Calculated properties

[DFT-r2SCAN] beta-gallium oxide (No. 12), (Li_{Ga} + Zr_{Ga}) complex, net charge -1, at the Ga lattice position having 6 O atoms 1.94 to 2.07 Å away: q_Bader(Ga) for one atom 2.8 Å from the defect center = 2.00 e, q_Bader(O) for one atom 3.3 Å from the defect center = -1.31 e, q_Bader(O) for one atom 3.4 Å from the defect center = -1.31 e, q_Bader(O) for one atom 3.5 Å from the defect center = -1.32 e, q_Bader(O) for one atom 3.6 Å from the defect center = -1.34 e, q_Bader(Ga) for one atom 4.0 Å from the defect center = 2.00 e
[DFT-r2SCAN] hexagonal gallium nitride, (Cd_{Ga} + Liᵢ) complex, in the q = 0 charge state: q_Bader(Ga) for one atom 3.6 Å from the defect center = 1.57 e, ⟨q_Bader⟩ over 2 N atoms at 3.7 Å from the defect centre = -1.62 e, q_Bader(Ga) for one atom 4.0 Å from the defect center = 1.62 e, q_Bader(Ga) for one atom 4.2 Å from the defect center = 1.61 e